LiCuGa2Se4 [I-42m] / OFR2 / formation energy: -0.7 eV per atom
Pb₃GeO₈ [R3̄, No. 148] / PBEsol / formation energy: -1.0 eV per atom
AlWTaTi [Pmmm, No. 47] / r2SCAN+SOC / formation energy: -0.1 eV per atom
ZnAg₂SiS₂Se₂ [Fmm2, No. 42] / LDA (remark: doubtful: it includes the strain energy of another functional's geometry) / formation energy: -0.4 eV per atom
Ga₄SiGeSe₂ [I4̄, No. 82] / r2SCAN+D3(BJ) / formation energy: -0.3 eV per atom
CsPbTlCl6 [P312] / r2SCAN / formation energy: -1.4 eV per atom
B1 HfC / PBEsol / formation energy: -1.0 eV per atom; vs experiment: formation enthalpy = -230.3 kJ/mol (B1, 298 K)
Pb₃SnGe₈ [Cm, No. 8] / r2SCAN / formation energy: 0.1 eV per atom
InAlW₂O₈ [Cm, No. 8] / TM / formation energy: -2.2 eV per atom
GaAlIr₄Zr₂Y₂ [C222, No. 21] / r2SCAN+rVV10 (remark: doubtful: it includes the strain energy of another functional's geometry) / formation energy: -0.9 eV per atom
HfReSe2Te2 [P-6m2] / BEEF-vdW / formation energy: -0.3 eV per atom
CuBaP [I4₁md, No. 109] / PBEsol / formation energy: -0.7 eV per atom
Na2ScSbTe4 [P2/m] / LDA (remark: doubtful: it includes the strain energy of another functional's geometry) / formation energy: -0.8 eV per atom
RhAgK₂F₆ [Fm3̄m, No. 225] / PBEsol / formation energy: -2.0 eV per atom
YIrAl4Si2 [P4/mmm] / HSE06 / formation energy: -0.6 eV per atom
Mn3Rh [Pm-3m] / PBEsol (remark: doubtful: a missing or small moment may come from starting with too little spin, or none) / formation energy: 0.0 eV per atom